Calculated properties

A surface Ga atom (bonded to 4 O, and to N of the adsorbate; 0.7 Å below the adsorbate-free surface's top heavy atom) beside reacted ZrCp(NMe2)3 (turned into C11H24N3Zr (with H from the slab, on Ga and O)) on non-crystalline InGaZnO4 carrying 6.9 OH per nm² of surface (coverage 0.86 per nm²) was studied in r2SCAN on r2SCAN+rVV10 geometries (remark: one small patch, and a learned potential made the glass; the surface is metastable, as it has a lower form; other products may be lower), where its Bader charge of Ga (ground state) equals 1.89 e and its Bader charge of Ga (with the core hole, counting its charge) equals 2.26 e.

Methoxo(methyl)bis(methylcyclopentadienyl)hafnium adsorbed on a full inhibitor layer of (dimethylamino)trimethylsilane (bound by SiMe3(NMe2) + H* → SiC3H9* + C2H7N; 2.8 per nm²), less one molecule per cell, on amorphous SiO2 with 4.1 OH per nm² (1.45 nm² cell) was studied in r2SCAN+rVV10 (remark: one patch of a glass that a learned potential made; the slab has a lower form), where its shortest distance from the molecule's O to the surface's H equals 1.67 Å, its height of the precursor's Hf above the undisturbed layer's top heavy atom equals 1.4 Å and its net Bader charge of the adsorbed molecule equals 0.04 e.

Within DFT-HSE06, a molybdenum substitutional on hafnium in monoclinic HfO2 (space group #14) (in its lowest form at each charge) (remark: the supercell may bias an open shell's anisotropy; not checked against measurements) is found to have a lowest principal value of the elastic dipole (positive if it expands the crystal) (charge -1, Fermi level at the valence band top) of -1.8 eV, a middle principal value of the elastic dipole (positive if it expands the crystal) (charge -1, Fermi level at the valence band top) of 1.7 eV and a highest principal value of the elastic dipole (positive if it expands the crystal) (charge -1, Fermi level at the valence band top) of 7.4 eV.